Computed values

We ran r2SCAN meta-GGA on orthorhombic Na₃MnH₇ [Fmm2] and found that its nearest-neighbour Mn–H distance is 1.56 Å and its nearest-neighbour Na–H distance is 2.20 Å.
When hexagonal Ti₅Ga₃O [P6₃/mcm] is calculated with r2SCAN meta-GGA, the nearest-neighbour Ti–O distance is 2.18 Å, the nearest-neighbour Ti–Ga distance is 2.64 Å and the nearest-neighbour Ti–Ti distance is 2.64 Å.
When cubic Rb₂MnGeBr₆ [Fm3̄m] is calculated with r2SCAN+U+rVV10, the nearest-neighbour Mn–Br distance is 2.66 Å, the nearest-neighbour Ge–Br distance is 2.74 Å and the nearest-neighbour Rb–Br distance is 3.82 Å.
We ran r2SCAN+rVV10 on monoclinic La₆As₂N [P2₁/c] and found that its nearest-neighbour La–N distance is 2.49 Å and its nearest-neighbour La–As distance is 3.10 Å.
We ran r2SCAN+U on rhombohedral LiTl₂V₃F₁₂ [R3̄m] and found that its nearest-neighbour V–F distance is 1.88 Å, its nearest-neighbour Li–F distance is 2.03 Å and its nearest-neighbour Tl–F distance is 2.85 Å.
We ran r2SCAN meta-GGA on tetragonal Ti₂Bi [I4/mmm] and found that its nearest-neighbour Ti–Ti distance is 2.93 Å and its nearest-neighbour Ti–Bi distance is 2.96 Å.
We ran r2SCAN meta-GGA on orthorhombic Li₂PtPoO₆ [Pnn2] and found that its nearest-neighbour Li–O distance is 1.94 Å, its nearest-neighbour Pt–O distance is 1.98 Å and its nearest-neighbour Po–O distance is 2.07 Å.
We ran r2SCAN meta-GGA on Sc2Zn15Al2 [R-3m] and found that its nearest-neighbour Zn–Zn distance is 2.47 Å, its nearest-neighbour Al–Al distance is 2.60 Å and its nearest-neighbour Sc–Al distance is 3.00 Å.
We ran r2SCAN meta-GGA on Mg3NiPd2In3 [P-62m] and found that its nearest-neighbour Ni–In distance is 2.62 Å, its nearest-neighbour Pd–In distance is 2.79 Å and its nearest-neighbour Mg–Pd distance is 2.85 Å.
We ran r2SCAN+rVV10 on rhombohedral K₄Nd₃TbSe₈ [R3̄m] and found that its nearest-neighbour Tb–Se distance is 2.91 Å, its nearest-neighbour Nd–Se distance is 2.96 Å and its nearest-neighbour K–Se distance is 3.28 Å.
We ran r2SCAN+rVV10 on rhombohedral Rb₃Cu₃As₂ [R3̄m] and found that its nearest-neighbour Cu–As distance is 2.33 Å, its nearest-neighbour Rb–As distance is 3.44 Å and its nearest-neighbour Rb–Rb distance is 3.69 Å.
When AgAuSn2 [P21/m] is calculated with r2SCAN meta-GGA, the nearest-neighbour Ag–Sn distance is 2.79 Å and the nearest-neighbour Au–Sn distance is 2.84 Å.
We ran r2SCAN+U on triclinic V₄Si₄O₁₃ [P1̄] and found that its nearest-neighbour Si–O distance is 1.58 Å and its nearest-neighbour V–O distance is 1.95 Å.
We ran r2SCAN meta-GGA on monoclinic CaGd₂B₁₀O₁₉ [C2] and found that its nearest-neighbour B–O distance is 1.34 Å, its nearest-neighbour Gd–O distance is 2.18 Å and its nearest-neighbour Ca–O distance is 2.31 Å.
When triclinic C₃₀H₃₄P₂S₂ [P1] is calculated with r2SCAN+rVV10, the nearest-neighbour C–H distance is 1.08 Å, the nearest-neighbour C–C distance is 1.36 Å, the nearest-neighbour C–P distance is 1.81 Å and the nearest-neighbour P–S distance is 1.95 Å.
We ran r2SCAN meta-GGA on tetragonal Ba₂LaNbO₆ [I4/m] and found that its nearest-neighbour Nb–O distance is 2.00 Å, its nearest-neighbour La–O distance is 2.38 Å and its nearest-neighbour Ba–O distance is 2.78 Å.